compound & space group & method & work function φ [eV] \\
\hline
hexagonal SnY$_{3}$N (11$\bar{2}$0) surface & P6$_{3}$/mmc & DFT (r2SCAN) & 3.47 \\